Calculated properties

Task: estimate the optB88-vdW//r²SCAN+rVV10 result for the reaction [C2H5O]* + Hf(MeCp)2Me(OMe) → Me* + [C2H5O]Hf(MeCp)2(OMe) (Hf(MeCp)2Me(OMe) = methoxo(methyl)bis(methylcyclopentadienyl)hafnium) at a full inhibitor layer of ethanol (bound by EtOH → C2H5O* + ½ H2; 5.7 per nm²) on clean Ru(0001) (1.57 nm² cell) (remark: not checked against measurements; the separated products may be too high).
Answer: reaction energy from the separated reactants to the separated products -0.01 eV

Q: What does r²SCAN+rVV10//rev-vdW-DF2 give for H2_ads + Br_ads -> HBr_ads + H_ads on Mo3Si(110) (Si-terminated) (remark: not checked against measurements)?
A: The surface reaction energy ΔE, each adsorbate in its own cell is 1.19 eV.

Task: estimate the ωB97M-V//r²SCAN+rVV10 result for the reaction SiMe3(NMe2) → SiC5H15N(H)* (in which the surface's O-H bond parts, with what it took from the surface in brackets; SiMe3(NMe2) = (dimethylamino)trimethylsilane) on W native oxide, modeled as a-WO3 with 4.1 OH/nm² (1.46 nm² cell) (remark: not checked against measurements; one patch of a glass that a learned potential made).
Answer: adsorbed-product state energy with respect to the isolated reactants -1.69 eV

Task: estimate the rev-vdW-DF2//r²SCAN+rVV10 result for the reaction HfCp(NMe2)3 → C11H22HfN3* + H* (by C-H scission; HfCp(NMe2)3 = (cyclopentadienyl)tris(dimethylamido)hafnium) at a full inhibitor layer of methanethiol (bound by MeSH → CH3S* + ½ H2; 6.1 per nm²), less one molecule per cell, on clean Cu(111) (1.48 nm² cell) (remark: not checked against measurements; a product has no bond to the surface, and might desorb; the inhibitors move aside, over an unknown barrier).
Answer: adsorbed-product state energy with respect to the isolated reactants 0.14 eV

Q: What does optB88-vdW//rev-vdW-DF2 give for the reaction Rh(cyclo[CCHCHCHCH])* → Rh* + cyclo[CCHCHCHCH]* on Si-terminated MnP-type RhSi(011) (axes b < a < c) (remark: this method puts whole depositions too far uphill)?
A: The surface reaction energy ΔE, each adsorbate in its own cell is 1.08 eV.

Q: What does rev-vdW-DF2//r²SCAN+rVV10 give for the etch step (*O)3SiF + HF(g) + H2O(g) → (*O)2SiF2 + *OH + H2O(g) (HF breaking the Si-O back bond, with H2O as the proton's relay) on amorphous SiO2 with 1.4 × 10¹⁴ free OH groups/cm² (at the Si that starts bonded to F at 1.58, O at 1.62, O at 1.64 and O at 1.66 Å, whose 1.66 Å bond breaks, 1.45 nm² cell) (remark: not checked against measurements; one patch of a glass that a learned potential made; one site of one small amorphous model; the surface is metastable, as it has a lower form)?
A: The ΔE_rxn (separated reactants → separated products, best site found) is -1.69 eV and the reaction energy from separated reactants to adsorbed products is -2.12 eV.

Task: estimate the rev-vdW-DF2 result for the reaction Mo(N(CH3)2)* + O* → Mo(CH3NCH2)* + OH* on Mo(111) (remark: this method puts whole depositions too far uphill).
Answer: surface reaction energy ΔE, each adsorbate in its own cell 0.60 eV

Q: What does RPBE//rev-vdW-DF2 give for hydrogen atom transfer from adsorbed AlH(N(CH3)3) to the Rh(111) surface leaving adsorbed Al(N(CH3)3) (remark: this method puts whole depositions too far uphill)?
A: The surface reaction energy ΔE, each adsorbate in its own cell is -0.08 eV.

Q: What does optB88-vdW//r²SCAN+rVV10 give for the reaction SiMe3Cl → SiMe3* + Cl* (SiMe3Cl = chlorotrimethylsilane) on a-HfO2 (6.7 OH/nm²) (1.19 nm² cell) (remark: not checked against measurements; one patch of a glass that a learned potential made)?
A: The ΔE_rxn (separated reactants → adsorbed products, surface annealed) is -1.52 eV.

Q: What does ωB97M-V//r²SCAN+rVV10 give for the reaction CH3* + H* → CH4(g) (recombinative desorption) at the two atoms of one dimer (Ge-CH3 and Ge-H) on Si(001)-(2×1) with all other surface sites capped by H (2.36 nm² cell) (remark: not checked against measurements)?
A: The overall reaction energy, products separated is 1.32 eV, the E_rxn, adsorbed final state, no desorption is 1.09 eV and the desorption energy of the gaseous product is 0.23 eV.

Q: What does RPBE//r²SCAN+rVV10 give for the reaction P (adatom) + Si (top layer) → P (top layer) + Si (adatom) (an adatom's exchange into the top layer) on clean silicon (001) 2×1 surface under an equibiaxial in-plane strain of −3.0% (2.22 nm² cell) (remark: not checked against measurements)?
A: The energy of the products relative to the reactants is 0.28 eV and the reaction energy for forming the product at the most favourable site found is -0.15 eV.

Q: What does optB88-vdW//rev-vdW-DF2 give for the reaction SiH2F* → SiHF* + H* on Si-terminated TaSi2(10-12) (remark: not checked against measurements; the surface itself rearranges)?
A: The surface reaction energy ΔE, each adsorbate in its own cell is -0.28 eV.